{"compound": "Al(CH3)ClI adsorbate on Al-terminated γ-TiAl (110)", "method": "RPBE//rev-vdW-DF2", "remark": "the same calculation in rev-vdW-DF2 missed its lab check on binding energies; some starts fell apart, so it may be short-lived", "harmonic free energy of adsorption at 10 Pa (200 °C) [eV]": 0.39, "harmonic free energy of adsorption at 10 Pa (300 °C) [eV]": 0.66, "harmonic free energy of adsorption at 10 Pa (400 °C) [eV]": 0.93}
{"compound": "HCN adsorbed on the Al/Ni-terminated NiAl(110) surface", "method": "r2SCAN+rVV10//rev-vdW-DF2", "remark": "the same calculation in rev-vdW-DF2 missed its lab check on binding energies", "harmonic free energy of adsorption at 10 Pa (200 °C) [eV]": -0.29, "harmonic free energy of adsorption at 10 Pa (300 °C) [eV]": -0.04, "harmonic free energy of adsorption at 10 Pa (400 °C) [eV]": 0.21}